## SnO₂ in the amorphous state, one H2O molecule, at one cell's bottleneck, in a ring of 5 Sn and 5 O atoms, centred 0.96 Å from the nearest atom of the undisturbed glass, closest contact H to O 1.33 Å
transition-state theory on r²SCAN+rVV10 results
remark: not checked against measurements; a learned potential made the glass; bonds of the glass change; for the intact gas, which may also react with the glass; the barrier is only a lower bound for its path; uncertain by an order of magnitude or more; a real film may be far more permeable
log10(P in mol/m/s/Pa) for the given cell, dilute-gas regime, 200 °C: -43.5
log10(P in mol/m/s/Pa) for the given cell, dilute-gas regime, 400 °C: -35.5

## Na₂Si₂O₅ in the amorphous state, one triplet O2 molecule
transition-state theory on r²SCAN on r²SCAN+rVV10 geometries results
remark: not checked against measurements; a learned potential made the glass; the search can miss sites where the gas takes an electron or reacts; uncertain by an order of magnitude or more; a real film may be far more permeable; in some cells a lower path may be missing, or one of the path's saddles is unconfirmed, so the barrier may be too low
median log10 gas permeability over 5 cells (mol·m⁻¹·s⁻¹·Pa⁻¹, dilute limit, 25 °C): -41.1
median log10 gas permeability over 5 cells (mol·m⁻¹·s⁻¹·Pa⁻¹, dilute limit, 200 °C): -31.7
median log10 gas permeability over 5 cells (mol·m⁻¹·s⁻¹·Pa⁻¹, dilute limit, 400 °C): -26.8

## Y₂Si₂O₇ in the amorphous state, one Kr atom, at one cell's bottleneck, in a ring of 4 Y, 1 Si and 5 O atoms, centred 1.51 Å from the nearest atom of the undisturbed glass, closest contact Kr to O 2.53 Å
transition-state theory on r²SCAN+rVV10 results
remark: not checked against measurements; a learned potential made the glass; bonds of the glass change; counted from a lower form of the glass; a lower path may be missing; uncertain by an order of magnitude or more; a real film may be far more permeable
log10(P in mol/m/s/Pa) for the given cell, dilute-gas regime, 25 °C: -93.3
log10(P in mol/m/s/Pa) for the given cell, dilute-gas regime, 200 °C: -64.2
log10(P in mol/m/s/Pa) for the given cell, dilute-gas regime, 400 °C: -49.4
log10(P in mol/m/s/Pa) for the given cell, dilute-gas regime, 900 °C: -34.5

## TiSi₂O₆ in the amorphous state, one Ne atom
transition-state theory on r²SCAN+rVV10 results
remark: not checked against measurements; a learned potential made the glass; uncertain by an order of magnitude or more; a real film may be far more permeable
median log10 gas permeability over 5 cells (mol·m⁻¹·s⁻¹·Pa⁻¹, dilute limit, 25 °C): -20.2
median log10 gas permeability over 5 cells (mol·m⁻¹·s⁻¹·Pa⁻¹, dilute limit, 200 °C): -17.8
median log10 gas permeability over 5 cells (mol·m⁻¹·s⁻¹·Pa⁻¹, dilute limit, 400 °C): -16.5
median log10 gas permeability over 5 cells (mol·m⁻¹·s⁻¹·Pa⁻¹, dilute limit, 900 °C): -15.3